First-principles data

DFT (r2SCAN) predicts that the Y-Fe-Ru-Co compound Y<sub>4</sub>FeRuCo<sub>2</sub> (Pm, No. 6) has an electronic density of states near the Fermi level (within about 0.2 eV) of 0.785 states/eV per atom, a spin polarisation of the electronic states near the Fermi level of -38.47 % and a largest on-site spin moment of 2.185 μB.

v2-sregTM gives La4PtSe3 (Cmmm) (-1% uniaxial strain along [010]) an electronic density of states near the Fermi level (within about 0.2 eV) of 0.708 states/eV per atom.

r2SCAN+SOC gives gold tin antimonide (Au<sub>2</sub>SnSb<sub>2</sub>) (R-3m, No. 166) (-1.5% biaxial strain in the (0001) plane) an electronic density of states near the Fermi level (within about 0.2 eV) of 0.436 states/eV per atom.

DFT (LDA) predicts that hafnium titanium silicide (HfTi<sub>5</sub>Si<sub>4</sub>) (P4/m, No. 83) has an electronic density of states near the Fermi level (within about 0.2 eV) of 0.812 states/eV per atom.

DFT (LDA) gives the Au-Ag-Cu-Al compound Au<sub>4</sub>AgCuAl<sub>2</sub> (R-3m, No. 166) (+2.25% shear strain between [11-20] and [1-100]) an electronic density of states near the Fermi level (within about 0.2 eV) of 0.257 states/eV per atom.

DFT (PBEsol) gives TiSiGe (Amm2, No. 38) (+1.5% biaxial strain in the (010) plane) an electronic density of states near the Fermi level (within about 0.2 eV) of 0.280 states/eV per atom, an E<sub>strain</sub> of 5.103 meV atom⁻¹ and an average in-plane stress (σ<sub>xx</sub> + σ<sub>yy</sub>)/2 (tensile > 0) of 3.625 GPa.

SCAN predicts that PbHg<sub>2</sub>SiAs<sub>4</sub> (I-42m, No. 121) has an electronic density of states near the Fermi level (within about 0.2 eV) of 0.211 states/eV per atom.

rev-vdW-DF2 gives rhenium gallium carbide (Re<sub>2</sub>GaC) (C2/m, No. 12) an electronic density of states near the Fermi level (within about 0.2 eV) of 0.549 states/eV per atom.

r2SCAN+rVV10 gives PdIn5 (P4/mmm) (+1.5% uniaxial strain along [110], other dimensions held) an electronic density of states near the Fermi level (within about 0.2 eV) of 0.358 states/eV per atom, an E<sub>strain</sub> of 1.474 meV atom⁻¹ and a uniaxial stress (tension positive) of 1.210 GPa.

HSE12 gives the Mn-Fe-Co compound Mn<sub>2</sub>Fe<sub>3</sub>Co<sub>2</sub> (Cm, No. 8) (+5.4% shear strain between [010] and [001]) an electronic density of states near the Fermi level (within about 0.2 eV) of 0.219 states/eV per atom, a spin polarisation of the electronic states near the Fermi level of -15.37 % and a largest on-site spin moment of 3.658 μB.

DFT (r2SCAN) gives nickel cobalt germanide (NiCo<sub>2</sub>Ge<sub>2</sub>) (P4/mbm, No. 127) an electronic density of states near the Fermi level (within about 0.2 eV) of 0.670 states/eV per atom.

DFT (PBEsol) gives platinum phosphide (PtP) (R-3m, No. 166) an electronic density of states near the Fermi level (within about 0.2 eV) of 0.547 states/eV per atom and a ⟨v<sub>F</sub>⟩ of 5.946 10⁵ m/s.

hybrid DFT (HSE06) predicts that nickel aluminum germanide (Ni<sub>5</sub>Al<sub>4</sub>Ge) (P4/mmm, No. 123) has an electronic density of states near the Fermi level (within about 0.2 eV) of 0.269 states/eV per atom.

hybrid DFT (HSE06) predicts that the Ti-Bi compound TiBi (P2<sub>1</sub>3, No. 198) (on the lattice of ZrBi) has an electronic density of states near the Fermi level (within about 0.2 eV) of 0.521 states/eV per atom, a G<sub>VRH</sub> of 13.66 GPa, an aggregate Young's modulus Y (VRH) of 37.55 GPa, a C<sub>11</sub> of 87.27 GPa, a C<sub>12</sub> of 31.42 GPa and a C<sub>44</sub> of 8.08 GPa.

DFT (PBEsol) predicts that hafnium palladium oxide (Hf<sub>2</sub>PdO) (Cmcm, No. 63) has an electronic density of states near the Fermi level (within about 0.2 eV) of 0.313 states/eV per atom.

BEEF-vdW gives the Nb-Ir compound NbIr<sub>3</sub> (P6<sub>3</sub>/mmc, No. 194) an electronic density of states near the Fermi level (within about 0.2 eV) of 0.412 states/eV per atom.

optB88-vdW predicts that Si<sub>3</sub>Sn (Fm-3m, No. 225) has an electronic density of states near the Fermi level (within about 0.2 eV) of 0.539 states/eV per atom and a ⟨v<sub>F</sub>⟩ of 12.77 10⁵ m/s.

WC predicts that the Zr-Ag-In compound ZrAgIn (P-62m, No. 189) has an electronic density of states near the Fermi level (within about 0.2 eV) of 0.627 states/eV per atom.

MS-PBEl predicts that the Ta-Pt compound Ta<sub>4</sub>Pt<sub>5</sub> (I4/mmm, No. 139) (on the lattice of Ta4Co5) has an electronic density of states near the Fermi level (within about 0.2 eV) of 0.778 states/eV per atom.

WC gives the Sc-Ta-Fe compound ScTa<sub>4</sub>Fe<sub>5</sub> (P4/mmm, No. 123) an electronic density of states near the Fermi level (within about 0.2 eV) of 0.724 states/eV per atom, a spin polarisation of the electronic states near the Fermi level of 67.90 % and a largest on-site spin moment of 1.116 μB.

OFR2 predicts that PrPd2In (Fm-3m, No. 225) has an electronic density of states near the Fermi level (within about 0.2 eV) of 2.038 states/eV per atom, a ⟨v<sub>F</sub>⟩ of 1.768 10⁵ m/s, a spin polarisation of the electronic states near the Fermi level of 71.77 % and a largest on-site spin moment of 1.879 μB.

DFT (PBEsol) gives L12 FePd3 (Pm-3m) (at 5 GPa) an electronic density of states near the Fermi level (within about 0.2 eV) of 0.895 states/eV per atom, a spin polarisation of the electronic states near the Fermi level of -51.89 % and a largest on-site spin moment of 3.297 μB. Experiment gives FePd3 (Cu3Au type, Pm-3m) at ambient pressure an ordered moment of 2.7 μB (for Fe).

DFT (LDA) gives Ta<sub>4</sub>HfC<sub>3</sub>N (Cm, No. 8) (+1% uniaxial strain along [100]) an electronic density of states near the Fermi level (within about 0.2 eV) of 0.431 states/eV per atom.

DFT (r2SCAN) predicts that yttrium scandium aluminum carbide (YSc<sub>2</sub>AlC) (P4/mmm, No. 123) has an electronic density of states near the Fermi level (within about 0.2 eV) of 0.188 states/eV per atom, a G<sub>VRH</sub> of 80.37 GPa, an aggregate Young's modulus Y (VRH) of 188.9 GPa, a C<sub>11</sub> of 205.8 GPa, a C<sub>12</sub> of 54.06 GPa and a C<sub>13</sub> of 32.86 GPa.